DFT results

O vacancy with added N near the interface of amorphous Al2O3 on ZnO(11-20), ZnO side of interface 1, d = 0.5 Å | HSE06 (remark: one site in one model; includes a wider rearrangement of the stack; this method missed its lab check) | (+3/-1) charge transition level above the VBM of ZnO: 1.21 eV